DFT results

Q: What does GGA-PBEsol give for a Rh-for-Ir substitution in IrPt (P4/nmm) (1 in 16) (remark: doubtful: the average over energy may be far from the value at the Fermi level itself, and can even change the other way)?
A: The density of states within about 0.4 eV of the Fermi level is 1.156 states/eV per atom.

Task: estimate the OFR2 result for Ti4CO5(100) (C2/m) (12.2 Å film) (remark: doubtful: it includes the strain energy of another functional's geometry).
Answer: surface energy 0.80 J/m²

Task: estimate the HSE result for Cd substituting for Al (4-fold site) in SrAg2Al2 (Cmme) (1 in 12).
Answer: density of states within about 0.4 eV of the Fermi level 0.410 states/eV per atom

Task: estimate the PET-OMat-S (machine-learned potential) result for the neutral Si vacancy (site 4 of 5) in GeSi5 (P63mc) (48-atom cell, Ge-rich) (remark: doubtful: the cell, or its vacuum, may be too small for this result).
Answer: formation energy 2.87 eV

Task: estimate the r²SCAN result for IrPdSi2 (P21/m).
Answer: bulk modulus 193 GPa

Task: estimate the rVV10 result for a Se-for-S substitution (site 2 of 5) in TaW3S5Te3 (Pm) (1 in 10).
Answer: density of states within about 0.4 eV of the Fermi level 0.369 states/eV per atom

Task: estimate the r2SCAN+SOC result for N substituting for B (7-fold site) in NiB4 (R-3m) (1 in 52).
Answer: substitution energy 1.27 eV

Task: estimate the SevenNet-l3i5 (machine-learned potential) result for VFe4Pt5 (P4/mmm).
Answer: shear modulus (Hill average) 64.88 GPa, Young's modulus (Hill average) 177.3 GPa, elastic constant C11 309.0 GPa, elastic constant C12 141.8 GPa, elastic constant C13 193.7 GPa and elastic constant C33 341.9 GPa

Q: What does SCAN+rVV10 give for W8Mo(110) (I4/mmm) (20.0 Å film)?
A: The density of states within about 0.2 eV of the Fermi level is 0.538 states/eV per atom.

Task: estimate the r²SCAN result for an Au-for-Pd substitution (site 2 of 4) in Pd9AgBi2 (P4/mmm) (1 in 18).
Answer: density of states within about 0.4 eV of the Fermi level 0.520 states/eV per atom

Q: What does LDA give for ordered Cd0.5Zn0.5S(100) (P-4m2) (13.8 Å film)?
A: The ionization potential is 5.97 eV.

Q: What does r²SCAN give for Na4C4PN3 (Fmm2) (remark: doubtful)?
A: The hole mass (harmonic mean over directions) is 3.793 m_e.

Q: What does TASK give for Ti2IrGe2(101) (P4/mnc) (9.6 Å film)?
A: The work function is 4.29 eV.

Q: What does GGA-PBEsol give for the (001) surface of AgCu3In (P-1) (12.1 Å film)?
A: The surface energy is 1.12 J/m².

Q: What does MS-PBEl give for a neutral Te antisite on the Sc site (site 1 of 2) in Sc4C2SbTe (P-6m2) (32-atom cell)?
A: The density of states within about 0.4 eV of the Fermi level is 0.346 states/eV per atom.

Task: estimate the GGA-PBEsol result for a Sc-for-Nb substitution in A15 Nb3Te (1 in 24).
Answer: density of states within about 0.4 eV of the Fermi level 0.516 states/eV per atom